DFT results

formula  symmetry  theory  result
Zr2NiRhCu2In2  P-4m2  r2SCAN meta-GGA  number of electrons in occupied 3d states per Cu atom 9.7; mean energy of the filled copper 3d states measured from the Fermi level -3.34 eV; number of electrons in occupied 5s states per In atom 1.1; mean energy of the filled indium 5s states measured from the Fermi level -6.59 eV; number of electrons in occupied 5p states per In atom 2.6; mean energy of the filled indium 5p states measured from the Fermi level -3.04 eV
Y2Co2Zn  Immm  r2SCAN meta-GGA  average QTAIM charge of Y 1.49 e; average QTAIM charge of Co -1.12 e; average QTAIM charge of Zn -0.74 e
Na4Tb3YSe8  R-3m  r²SCAN+rVV10 shifted to the HSE06 gap  zero-frequency electronic refractive index 2.37; high-frequency dielectric constant ε_∞ 5.63; refractive index at 589 nm 2.53; optical anisotropy Δn in the long-wavelength limit 0.131; birefringence Δn at 589 nm 0.179; photon energy at which the direct absorption coefficient reaches 1 μm⁻¹ 3.52 eV
VNi3Pt  Cm  r2SCAN meta-GGA  nearest-neighbour V–Ni distance 2.48 Å; NN Ni–Ni separation 2.49 Å; nearest-neighbour Ni–Pt distance 2.57 Å
Na2CuO2  Immm  r²SCAN+U  hull distance 14 meV per atom; ρ 3.62 g/cm³
W2P3  C2/m  r2SCAN meta-GGA  mean interband ε″ (800–2500 nm) 25
SmRhSi3  I4mm  r2SCAN meta-GGA  number of electrons in occupied 5d states per Sm atom 2.3; mean energy of the filled samarium 5d states measured from the Fermi level -3.33 eV; number of electrons in occupied 4d states per Rh atom 8.4; mean energy of the filled rhodium 4d states measured from the Fermi level -3.79 eV; number of electrons in occupied 3p states per Si atom 2.7; mean energy of the filled silicon 3p states measured from the Fermi level -4.17 eV
AgNiTe2  R-3m  r2SCAN meta-GGA  number of electrons in occupied 5p states per Te atom 4.4; mean energy of the filled tellurium 5p states measured from the Fermi level -3.54 eV